According to CCSD(T)//ωB97X-D3(BJ), the gas-phase dissociative electron attachment e⁻ + WOF4 → WF4 + O⁻ (remark: not checked against measurements) has a 0 K thermochemical threshold energy of 5.74 eV.
At the PBEsol ΔSCF on r²SCAN+rVV10 geometries level, an N atom (in C4H13N2Si; bonded to 2 C and Si; one of 2 alike) of the adsorbed product of the step Si-H* + SiH(NMe2)3 → Si-SiH(NMe2)2* + HNMe2 on Si(100)-(2×1) with the dangling bond of every dimer atom saturated by one H (θ = 0.85 nm⁻²) (remark: not checked against measurements; the product may have lower forms) shows a ΔEB(N 1s) relative to gas-phase 3DMAS (N bound to 2 C and Si) of -0.89 eV.
According to RPBE//rev-vdW-DF2, the reaction CHCHC* → CHC* + CH* on Ru/Si-terminated CsCl-type RuSi(110) (remark: not checked against measurements) has an energy change of the surface reaction, each species adsorbed on its own of 1.08 eV.
According to transition-state theory on ωB97M-V//r²SCAN+rVV10, the reaction NH2* + OctPO3H2 → C8H18O3P* + NH3 (OctPO3H2 = octylphosphonic acid) on amorphous Si₃N₄ with 4.3×10¹⁴ cm⁻² NH₂ and 4.3×10¹⁴ cm⁻² NH (supercell area 2.33 nm², p_gas = 10 Pa) (remark: not checked against measurements; its edge-sharing tetrahedra may be unusually reactive; one patch of a glass that a learned potential made; other bonds change too; the slab has a lower form; with estimated vibrations) has an Ea,des of the gaseous product at 250 °C (Arrhenius) of 0.69 eV and a base-10 logarithm of the product desorption rate constant in s⁻¹ at 250 °C of 9.7.
According to PBEsol, Ca₃Au₄ (R3̄, #148) (DFT-r2SCAN optimised crystal structure) has a vF (Fermi-surface average) of 5.54 ×10⁵ m/s.
At the HSE06 on r²SCAN geometries level, an In atom (bonded to 5 O; 3.36 Å from the defect) at interstitial H (charge -1; as a hydroxyl; nearest metals Ga at 2.5 Å, Ga at 2.5 Å, Ga at 2.5 Å, In at 2.5 Å and Ga at 3.1 Å) in amorphous In-Ga-O with In:Ga = 1:1 (remark: such values missed their lab check, which had only other elements; a learned potential made the glass; metals trap two of the electrons, and in HSE06 such forms are almost never as stable as charge +1; includes a lasting rearrangement of the glass) shows a ¹¹⁵In nuclear quadrupole coupling constant (C_Q) of 165 MHz.
At the TASK on r²SCAN geometries level, Fd-3m Ge_(1−x)B_x with x = 1.85% (8.1×10²⁰ substitutional B atoms per cm³) (non-SOC calculation, ordered array of neutral impurities, host at its undoped r2SCAN lattice constants, conduction band edge defined at L) (remark: the same calculation in HSE06 missed its lab check) shows a blue shift of the absorption edge of the undoped host at the same hole concentration in jellium of 0.745 eV, an optical effective mass m*_opt of the dopant-free host with as many holes and a uniform neutralizing background of 0.275 m_e and an unscreened plasma energy of the undoped host at the same hole concentration with a jellium background of 2.02 eV.
According to a mean-field microkinetic model on rev-vdW-DF2 (worse than guessing on published processes), thermally activated (plasma-free) ALD of WSi₂ on tetragonal WSi₂(112) with Si termination, half-cycles in the order WO₂Cl₂, Si₃H₈ (doses: 10 Pa for 2 s then 100 Pa for 10 s, with 5 s purges) (remark: this model missed its lab check; some by-products' volatility is assumed; saturation is unsure, as dense layers rebuild the surface; no growth of WSi2, with solid SiO2 favoured; that may be false, as this functional puts deposition too far uphill) has a net GPC (Si, 400 °C) of 0.00 atoms/nm² and a net GPC (W, 400 °C) of 0.00 atoms/nm².
According to transition-state theory on r²SCAN+rVV10, the reaction O-H* + TiBr4 → O-TiBr3* + HBr at a full inhibitor layer of (dimethylamino)trimethylsilane (bound by SiMe3(NMe2) + H* → SiC3H9* + C2H7N; 0.7 per nm²) on methylated amorphous SiO2 (a model of SiOCH), with 2.8 Si-CH3 and 1.4 OH per nm² (1.45 nm² cell, gas at 10 Pa) (remark: not checked against measurements; one patch of a glass that a learned potential made; the slab may have a lower form; with estimated vibrations) has a base-10 logarithm of the product desorption rate constant in s⁻¹ at 400 °C of 11.5 and a decadic logarithm of the reaction probability per incident molecule at 400 °C of -7.7.
At the scalar-relativistic r²SCAN level, an isolated system of one neutral manganese atom and one neutral gold atom (spin-polarized (unrestricted), lowest state found) shows an excess of α over β electrons at an interatomic distance of 1.4 Å of 4, an excess of α over β electrons at an interatomic distance of 1.5 Å of 4, an excess of α over β electrons at an interatomic distance of 1.6 Å of 6, an excess of α over β electrons at an interatomic distance of 1.8 Å of 6, an excess of α over β electrons at an interatomic distance of 2 Å of 6 and an excess of α over β electrons at an interatomic distance of 2.2 Å of 6.
According to HISS, vacant O site near the boundary between non-crystalline Al₂O₃ and non-crystalline In₃GaZn₂O₈ (at a depth of 2.8 Å in amorphous In₃GaZn₂O₈ from interface 2, with 1 Ga, 1 In and 1 Zn nearest neighbors, EF = E_VBM of a-In₃GaZn₂O₈, relative to molecular O₂) (remark: one site in one model; not converged with the cell's size; not checked against measurements) has a formation energy, charge state +1 of 0.97 eV.
According to r²SCAN+rVV10, wurtzite AlN doped with 25% Sc on the cation sites ((0001) film, equibiaxial strain +1%, one SQS realization, cell contents Al₃₆Sc₁₂N₄₈) (remark: not checked against measurements) has a clamped static relative permittivity perpendicular to the c axis of 9.18 and an ε33^S (static) of 12.62.
According to r²SCAN + transition-state theory with r²SCAN vibrations, calcium monosilicide (Cmcm, #63) (exactly stoichiometric) (remark: this method missed its lab check on diffusion in compounds; uses lower magnetic states in which it wasn't relaxed; a lower path may exist) has a -d ln D/d(1/kBT) at 300 °C, D being the net-transport (not tracer) diffusivity of Ca along a of 2.68 eV, a log₁₀ of the a-axis Ca diffusivity for net mass transport (not the tracer diffusivity) in cm²/s at 100 °C of -37.0, a log₁₀ of the a-axis Ca diffusivity for net mass transport (not the tracer diffusivity) in cm²/s at 300 °C of -24.4, a log₁₀ of the a-axis Ca diffusivity for net mass transport (not the tracer diffusivity) in cm²/s at 400 °C of -20.9, a pre-exponential factor of the net-transport (not tracer) diffusion coefficient of Ca along a of 0.2 cm²/s and an activation volume for net-transport (non-tracer) diffusion of Ca along the a axis of 1.26 atomic volumes.
At the PBE0-D3(BJ) level, the gas-phase reaction Ni(CO)3(OH2) → Ni(CO)3 + H2O (remark: this method missed its lab check) shows a BDE_298 of 18.7 kJ mol⁻¹ and a reaction entropy ΔSr (298 K, 1 bar) of 113 J/(mol K).
According to DD-PBE0, an O vacancy in amorphous InGaZnO4 (cooled at 3 K/ps) (mean over sites, Fermi level at the conduction band minimum, against ½O2) (remark: a learned potential made the glass; not checked against measurements; some of its traps are shallow in r2SCAN, and may ionise in a larger cell) has a formation energy of the defect in the 0 charge state of 3.56 eV.
According to r²SCAN+rVV10, the reaction MeSH → CH3S* + H* (by C-H scission, with the H going to the surface's N; MeSH = methanethiol) on bare TiN(100) slab (1.16 nm² supercell) has a H–N separation at the saddle point for the bond that forms of 1.22 Å, a C–H separation at the saddle point for the bond that breaks of 1.50 Å and a lower bound on the imaginary frequency of the transition state of 1067 1/cm.
At the TASK level, near-interfacial V_O defect with one H atom added, a-HfO₂ on a-In₂O₃ (6.5 angstroms inside the In₂O₃ (amorphous) from interface 1) (remark: one site in one model; shallow levels aren't counted; the passivant doesn't stay bonded at the defect; a nearby site is lower; a lower state of another sort isn't counted; its depth differs with its charge) shows a stable charge state at the VBM of amorphous In₂O₃ of 3 e and a q(EF = E_CBM), a-In₂O₃ of 1 e.
According to RPBE//rev-vdW-DF2, the reaction Ir(MeCp)(chd)* + O* → Ir(cyclo[CH2CHCHCHCHCH])(MeCp)* + OH* on Ir(111) (chd: 1,3-cyclohexadiene) (remark: this method puts whole depositions too far uphill) has an energy change of the surface reaction, each species adsorbed on its own of -1.00 eV.
According to PBEsol, an isolated gold adatom on the clean (0001) face of alpha-phase Al₂O₃ (unreacted with the surface) (remark: the same calculation in r2SCAN+rVV10 missed its lab check) has a binding energy relative to the free atom (positive = bound) of 1.01 eV.
According to PBEsol with a finer k-mesh on r²SCAN+rVV10 geometries, a shorted capacitor of polar (Pca21) Hf0.5Zr0.5O2 (001) on W(110) and under Mo(110) (8 cation planes thick, ordered alloy, bcc W and bcc Mo strained to fit the film, abrupt single-domain model, polarization counted from cubic fluorite, polarized away from the top interface) (remark: the same calculation in HSE06 missed its lab check; sensitive to the k-mesh) has an electron Schottky barrier height with polarization pointing away from the interface of 1.44 eV, an electron Schottky barrier height with polarization pointing toward the interface of 1.62 eV, a Φp (P pointing away from the interface) of 2.60 eV and a Φp (P pointing toward the interface) of 2.43 eV.
At the HSE06 on r²SCAN geometries level, an O atom (bonded to 1 In and 2 Ga at 1.83 to 2.14 Å) in amorphous In-Ga-O with In:Ga = 3:1 (defect-free, melt-quenched sample 4) (remark: such values missed their lab check; a learned potential made the glass) shows a ¹⁷O NMR quadrupolar coupling parameter C_Q of 5.33 MHz.
According to harmonic transition-state theory on RPBE//rev-vdW-DF2, the reaction Mo((CH3)3CN)2(N(CH3)2)N* + H* → Mo((CH3)3CN)2N* + HN(CH3)2* on Mo/N-terminated β-Mo2N(001) (remark: the program warned about an electronic state) has a 200 °C forward rate constant per site at unit coverages, log10(k/s⁻¹) of -2.2, a 300 °C forward rate constant per site at unit coverages, log10(k/s⁻¹) of 0.5, a 400 °C forward rate constant per site at unit coverages, log10(k/s⁻¹) of 2.5 and a log10 of the reverse reaction rate per site in s⁻¹ at unit coverages and 300 °C of 0.8.
According to r²SCAN, the Ti-F pair (Ti on Al's site and F off-centre on a vacant Al site) in Al (Fm-3m) (108-site supercell, 4.97 Å apart, on lattice sites 3.99 Å apart, sharing no host neighbours, F beside 3 Al) (remark: this method missed its lab check on indium's pairs in Cu and Ag; may include binding to the vacancy beside F; the interaction reaches far, so further shells and periodic images may matter; may not be converged with the k-mesh) has an E_bind (> 0 attractive, < 0 repulsive) of 0.094 eV.
According to rev-vdW-DF2, hcp hafnium metal has a d_min(Hf-Hf) of 3.113 Å.